First-principles data

- cesium gold selenide CsAuSe [Cmcm]: r2SCAN+rVV10 E_f -0.9 eV per atom